When a Ru atom (in O3Ru; bonded to 3 O, and to Ir of the surface) of reacted RuO4 (split into O3Ru (on Ir) and O (on Ir)) on uncovered (111) face of iridium (at a coverage of 0.98/nm²) is calculated with r2SCAN on r2SCAN+rVV10 geometries (remark: other products may be lower), the Bader charge on Ru in the ground state is 1.50 e, the Ru Bader charge (core-hole state, incl. hole charge) is 1.06 e and the adsorbate's uptake of Bader electrons in response to core ionisation (overstates the charge transfer) is 1.14.

We ran DFT (r2SCAN) on an O atom (bonded to 1 In, 2 Ga and 1 Zn; to 2 Ga and 1 Zn without the defect; 3.69 Å from the defect) at an O vacancy holding one H (charge -1; as H on metal; the missing O was bonded to 1 Ga and 3 Zn; nearest metals Ga at 1.7 Å, Zn at 1.8 Å, Zn at 2.1 Å, Ga at 3.7 Å and In at 3.7 Å) in low-density non-crystalline InGaZnO4 (mass density 4.75 g/cm³) (remark: not checked against measurements; a learned potential made the glass; it may ionize in a larger cell; metals trap two of the electrons, and in HSE06 such forms are almost never as stable as charge +1; without the cell's charged background, about 0.2 eV higher per unit of positive charge; with the core hole its sign may differ) and found that its O 1s binding energy shift without final-state effects, relative to the O average in the defect-free film is -0.29 eV and its O 1s BE shift (initial state only, same atom, defective minus pristine) is 0.30 eV.